{"compound": "tetragonal MgZnSe2", "space_group": "P-4m2, #115", "system": "nitrogen atom occupying a selenium lattice site, ordered alloy", "method": "DFT-HSE06", "N–Se nearest-neighbour bond length for charge +1 [angstrom]": 1.98, "N off-site displacement, q = +1 [angstrom]": 1.26}